Task: estimate the r²SCAN+rVV10 result for rutile TiO2 with 1 Pb for Ti and 1 O vacancy in 12 formula units (lowest arrangement found, stress-free, space group Pm) (remark: not checked against measurements; the rutile cell is partly reconstructed; the rutile cell can't hold a distortion that may lower it).
Answer: ECoN(Pb) 4.4, greatest distance of any Pb atom from its ideal site 1.04 Å and greatest distance of any O atom from its ideal site 0.19 Å

Task: estimate the rev-vdW-DF2 result for the Ta(110) slab with a single W-for-Ta substitution at 2.2 Å depth.
Answer: vertical position of W above the clean surface's outermost atoms -2.26 Å, Δr(W) relative to the lattice site 0.02 Å, d_min(W–Ta) 2.72 Å, net Bader charge of W -0.68 e and max. host atom displacement 0.08 Å

Q: What does DLPNO-CCSD(T)/CBS//B3LYP-D4 plus ωB97M-V/SMD solvation give for the conversion of H₃PO₄ and Si(OH)(SiH₃)₃ to Si(OH)(SiH₃)₂(OP(O)(OH)₂) and SiH₄ in aqueous medium (pure water as a continuum only, non-dissociated solutes at 1 mol/L) (remark: checked against only a few measurements)?
A: The ΔrG(25 °C) is -91.7 kJ/mol.

Q: What does ωB97M-V//ωB97X-D3(BJ) give for the gas-phase dissociative electron attachment e⁻ + HfCp(NH2)2 → Hf(NH2)2 + Cp⁻ (remark: not checked against measurements; the spin-orbit correction may lower a closed shell slightly too much)?
A: The thermodynamic threshold (T = 0 K) is 2.45 eV.

Q: What does RPBE//rev-vdW-DF2 give for atomic H adsorbed on Rh(111) precovered with 13.9 H per nm² (1.01 nm² cell) (remark: the same calculation in rev-vdW-DF2 missed its lab check on clean surfaces)?
A: The ΔEf (vs. H₂(g)) is -0.32 eV and the coverage-induced change in adsorption energy from the clean surface (positive if weaker) is 0.06 eV.

Q: What does PBEsol ΔSCF on r²SCAN+rVV10 geometries give for a Mo atom (in MoO2; bonded to 2 O, and to 2 Ru of the surface) of the adsorbed product of the step MoO2Cl* → MoO2* + Cl* (earlier: MoO2Cl2 dissociates at its bond to Cl) on clean Ru(0001) (adsorbed at an areal density of 0.99/nm²) (remark: not checked against measurements; the product may have lower forms; less sure for a transition metal in a compound)?
A: The Mo 3d5/2 core-level shift relative to Mo bonded to 2 O and 2 Cl in gas-phase MoO₂Cl₂ after adding the work function of the adsorbate-free surface is -5.39 eV.

Q: What does r²SCAN give for polar orthorhombic (Pca21) ZrO₂ ((001) film, biaxial strain ε = -2%, uniform switching, oxygen passing through the cation planes via the Pbcm structure) (remark: the same calculation in r2SCAN+rVV10 missed its lab check; real films switch at far lower fields)?
A: The intrinsic coercive field from the maximum slope of the switching path, forward is 14.4 MV/cm and the Ec (intrinsic, max. path slope, backward) is 14.4 MV/cm.

Q: What does r²SCAN+rVV10 give for wurtzite Al₀.₆₇Sc₀.₃₃N with 8.33% B on the cation sublattice ((0001) thin film under -1% biaxial strain, one quasirandom Al₂₈Sc₁₆B₄N₄₈ supercell)?
A: The (Z*11 + Z*22)/2 of N, mean, with axis 3 along c is -2.78 e and the mean Born effective charge of nitrogen parallel to the c axis is -2.91 e.

Task: estimate the r²SCAN+rVV10 result for Pca2₁ Hf₀.₅Zr₀.₅O₂ with an uncompensated oxygen-vacancy concentration of 4.69% of the O sublattice (stress-free, one Hf₁₆Zr₁₆O₆₁ SQS, monodomain, 1 = long axis, 3 = polarization direction with fluorite as the nonpolar reference) (remark: not checked against measurements).
Answer: d33 -4.9 pm/V, d31 -1.2 pm/V, d32 -2.1 pm/V, d15 -2.0 pm/V, d24 7.3 pm/V and effective d33,f of a film clamped by its substrate, along c -6.09 pm/V

Q: What does HSE06 give for the N self-interstitial in c-BN (ground-state configuration in each charge state) (remark: not checked against measurements)?
A: The (-/0) CTL above the VBM is 3.37 eV, the linear pressure coefficient of ε(0/-1) − E_VBM is 6 meV/GPa and the pressure dependence of the (0/-1) level depth below EC, d(EC − ET)/dP is -2 meV/GPa.

Task: estimate the PBE0-D3(BJ)/SMD//B3LYP-D4 result for the wet-etch step in which aqueous HF breaks the Si-O bond of SiH(OSiH₃)₂-OSiH₃ (a cluster representing HSQ) (3 additional explicit water molecules, 1 M etchant, associative mechanism) (remark: this method missed its lab check; the change with temperature is unreliable).
Answer: log10 k (Eyring, per bond, k in s⁻¹, 80 °C, 1 M etchant) 1.8

Q: What does transition-state theory on r²SCAN+rVV10 give for the reaction O-H* + MoO2Cl2 → O-MoO2Cl* + HCl at a full inhibitor layer of acetylacetone (enol) (bound by Hacac + OH* → C5H7O2* + H2O; 0.7 per nm²) on methylated a-SiO₂ representing SiOCH, with surface densities of 2.8 nm⁻² for Si-CH₃ and 1.4 nm⁻² for OH (supercell area 1.45 nm², p_gas = 10 Pa) (remark: not checked against measurements; one patch of a glass that a learned potential made; the slab may have a lower form; with estimated vibrations)?
A: The Arrhenius parameter Ea for the rate constant from the adsorbed state at 400 °C is 1.79 eV, the base-10 logarithm of the Arrhenius A factor for reaction from the adsorbed precursor state in s⁻¹ at 400 °C is 12.4, the lg(k/s⁻¹) for the reaction starting from the adsorbed state, 400 °C is -1.0, the log10 of the back-reaction rate constant in s⁻¹ at 400 °C is 5.5 and the base-10 logarithm of the reactive sticking coefficient, 400 °C is -15.0.